AlWO4 (C2/m), gap: HSE06, wavelength: 295, period: 100, width: 30, height: 150
functional: r²SCAN+U with the gap of HSE06, with independent particles
film's refractive index n at 295 nm: 3.29
film's extinction coefficient k at 295 nm: 1.20